First-principles data

Task: estimate the r2SCAN result for a Zn atom (bonded to 5 O; 3.29 Å from the defect) at an O vacancy holding one H (charge +1; as H on metal; the missing O was bonded to 1 Ga and 2 Zn; nearest metals Ga at 1.7 Å, Zn at 1.9 Å, Zn at 3.3 Å, Zn at 3.3 Å and Ga at 3.3 Å) in amorphous gallium zinc oxide with an atomic Ga:Zn ratio of 1:2 (remark: not checked against measurements; a learned potential made the glass; without the cell's charged background, about 0.2 eV higher per unit of positive charge; with the core hole its sign may differ).
Answer: initial-state Zn 1s binding-energy shift (relative to its element's mean in the defect-free film) -0.06 eV and initial-state Zn 1s binding-energy shift (relative to the same atom without the defect) -0.04 eV

Q: What does detailed balance with unit sticking on rev-vdW-DF2 give for Al(C2H5)F2 adsorbed on Al-terminated Ni2Al3(10-11) (remark: this method missed its lab check on binding energies)?
A: The log10 of the desorption rate constant in s⁻¹ (200 °C) is -6.7, the log10 of the desorption rate constant in s⁻¹ (300 °C) is -2.4 and the log10 of the desorption rate constant in s⁻¹ (400 °C) is 0.5.

Q: What does r2SCAN give for an In atom (bonded to 5 O; 3.38 Å from the defect) at an O vacancy (charge +2; the missing O was bonded to 3 In; nearest metals In at 2.3 Å, In at 2.4 Å, In at 2.5 Å, Zn at 3.2 Å and In at 3.4 Å) in amorphous 2:1:2 indium-gallium-zinc oxide (remark: not checked against measurements; a learned potential made the glass; includes a lasting rearrangement of the glass; without the cell's charged background, about 0.2 eV higher per unit of positive charge; with the core hole its sign may differ)?
A: The initial-state In 1s binding-energy shift (relative to its element's mean in the defect-free film) is -0.17 eV and the initial-state In 1s binding-energy shift (relative to the same atom without the defect) is 0.07 eV.

Task: estimate the r2SCAN+rVV10 result for P21/c ZrO2 with 12.5% of the cations replaced by Al, charge-balanced by O vacancies at 3.12% site concentration (clamped to the polar phase's (001) plane at +2% biaxial strain, in its own lowest orientation, one quasi-random Zr28Al4O62 cell).
Answer: volume per cation site 34.40 Å³ and mean in-plane stress (positive if tensile) 0.7 GPa

Q: What does HSE06//r2SCAN+rVV10 give for the initially clean α-MoO3(010) surface with 0.8 O atoms per nm² each replaced by 2 Cl (1.29 nm² cell) (remark: a rebuilt layer, which a real surface needn't reach; the slab may be too thin)?
A: The shift of the vacuum level from the unmodified surface (against the potential deep in the slab) is -0.20 eV.

Q: What does harmonic transition-state theory on optB88-vdW//rev-vdW-DF2 give for the dissociation of adsorbed BH3 into BH2* and H* on Rh(111) bearing 1.3 hexafluoroacetylacetonate per nm² (1.57 nm² cell, hfac: hexafluoroacetylacetonate) (remark: the same calculation in rev-vdW-DF2 missed its lab check on clean surfaces' barriers; any barrier to entering the layer is left out)?
A: The log10 of the reaction probability per collision from the gas (300 °C, if the layer doesn't block it) is 0.0.

Task: estimate the r2SCAN+rVV10 result for wurtzite Al0.67Sc0.33N with Ca on 2.08% of the cation sites and Ti on 2.08% of the cation sites (stress-free, one quasi-random Al30Sc16TiCaN48 cell, uniform polarization reversal through the layered hexagonal structure) (remark: this method missed its lab check; real films switch at far lower fields).
Answer: intrinsic coercive field from the path's steepest slope (forward) 11.5 MV/cm and intrinsic coercive field from the path's steepest slope (backward) 11.0 MV/cm

Q: What does r2SCAN+rVV10 give for a Cl atom (bonded to Si) of intact adsorbed SiCl2 on (2×2)-O_fcc/Ir(111) at θ_O = 0.25 (coverage 0.98 per nm²) (remark: a bond of the surface opens)?
A: The bond length Cl-Si is 2.03 Å and the height above the adsorbate-free surface's top heavy atom is 2.6 Å.

Task: estimate the r2SCAN+rVV10//rev-vdW-DF2 result for the conversion of cyclo[CH2CH2CH2CH2CH2]* to cyclo[CH2CH2CH2CH2CH]* plus H* on the (210)-oriented, Si-terminated HfSi slab (axes b < c < a) (remark: the same calculation in rev-vdW-DF2 missed its lab check).
Answer: activation barrier from the adsorbed reactant 1.02 eV and energy of the transition state relative to the gas-phase reactant 0.35 eV

Q: What does harmonic transition-state theory on r2SCAN+rVV10//rev-vdW-DF2 give for the loss of one H atom from adsorbed (CH3)2NNH2 to the Mo(110) surface, leaving CH3N(CH2)NH2* and H*, at a CH2CHCH2 precoverage of 2.7 per nm² (1.12 nm² cell) (remark: the same calculation in rev-vdW-DF2 missed its lab check on clean surfaces' barriers; may be too fast, as any rise to the separated fragments isn't counted)?
A: The log10 of the forward rate constant in s⁻¹ (200 °C) is 9.0, the log10 of the forward rate constant in s⁻¹ (300 °C) is 9.5 and the log10 of the forward rate constant in s⁻¹ (400 °C) is 9.8.

Task: estimate the r2SCAN+rVV10 result for the Ru/o-Hf0.5Zr0.5O2/Ru stack in short circuit ((111)-oriented Pca2_1 film, (0001)-oriented metal) (6 cation planes thick, ordered alloy, hcp Ru strained to fit the film, abrupt single-domain model, polarization counted from cubic fluorite, with Pt in place of the metal of the electrode's first plane at its top interface, polarized away from the top interface, at the interface that the polarization points toward) (remark: not checked against measurements).
Answer: areal density of contacts from the film's Hf to the electrode's Ru 13.3 per nm², shortest length of contacts from the film's Hf to the electrode's Ru 3.01 Å and mean length of contacts from the film's Hf to the electrode's Ru 3.31 Å

Task: estimate the r2SCAN result for a free-standing (111) slab, 0.64 nm thick, of TaC [#225] (5 atomic layers, both faces Ta-terminated, 300 K, current along [10-1]) (remark: not checked against measurements).
Answer: ballistic conductance per width 6.16 G₀/nm, ballistic conductance per cross-sectional area 0.740 ×10¹⁵ S/m², ratio to the bulk's ballistic conductance per area 0.689 and ratio to the bulk's conductivity (at the same constant relaxation time) 0.353